Simulation summary

Within RPA+ on r2SCAN's orbitals, hydrogen diffusing interstitially in zircon-type HfSiO4 (q=-1) (remark: this method missed its lab check) is found to have a migration barrier (in all three dimensions) of 0.36 eV.

In the lab, Ga2O3 (β, C2/m) shows a defect level above the valence band of 1.05 eV (for Mg, acceptor, peak specific to Mg doping, approximate, PICTS). Within hybrid DFT (HSE06), a magnesium-on-gallium substitution (MgGa) in β-Ga2O3 (C2/m) is found to have a transition level above valence band (+1/0) of 0.39 eV, a transition level below conduction band (+1/0) of 3.79 eV, a transition level above valence band (0/-1) of 0.79 eV and a transition level below conduction band (0/-1) of 3.40 eV.

a Ge2O7S(010) slab (Pmn2_1) (terminated by O (out of 3 O), with S, 2 O (out of 3 O) and O beneath) was studied in r2SCAN+rVV10, where its outer atoms move out from slab middle (O) equals 0.21 Å.

Within DFT (r2SCAN), the (0001) surface of Sc3IrGa3Si2 (P-62m) (ending in Ga3Si2 over Sc3Ir) is found to have a work function of 5.0 eV.